DFT results

According to r²SCAN, SrMgCu2Si2 in P-3m1 has a λ_dip (reflectance) of 650 nm and a R_min at the reflectivity dip of 30 %.
At the r2SCAN+rVV10 level, SnCa2P in Cmcm, No. 63 shows a λ_dip (reflectance) of 620 nm and a R_min at the reflectivity dip of 40 %.
At the r²SCAN level, Ag5SeO4F2 in Amm2, No. 38 shows a λ_dip (reflectance) of 610 nm and a R_min at the reflectivity dip of 4 %.
At the r²SCAN level, Fr2K(CO3)2 in C2/m shows a λ_dip (reflectance) of 590 nm and a R_min at the reflectivity dip of 2 %.
At the r²SCAN level, Ga2MgSrSi in Imm2, No. 44 shows a λ_dip (reflectance) of 690 nm and a R_min at the reflectivity dip of 47 %.
According to r²SCAN, Bi2NiSc6 in P-62m, No. 189 has a λ_dip (reflectance) of 550 nm and a R_min at the reflectivity dip of 40 %.
At the r²SCAN level, CoZrSc2 in P4/mmm, No. 123 shows a λ_dip (reflectance) of 660 nm and a R_min at the reflectivity dip of 50 %.
According to r2SCAN+rVV10, palladium diselenide in R-3m, No. 166 has a λ_dip (reflectance) of 720 nm and a R_min at the reflectivity dip of 52 %.
According to r²SCAN, Sr3In9Al2 in Immm has a λ_dip (reflectance) of 690 nm and a R_min at the reflectivity dip of 64 %.
According to r²SCAN, Ru2ZrAl in Fm-3m has a λ_dip (reflectance) of 450 nm and a R_min at the reflectivity dip of 37 %.
At the r²SCAN level, CdCuPdLu in F-43m, No. 216 shows a λ_dip (reflectance) of 430 nm and a R_min at the reflectivity dip of 27 %.
At the r²SCAN level, SrPd2Zn3 in P6/mmm shows a λ_dip (reflectance) of 410 nm and a R_min at the reflectivity dip of 38 %.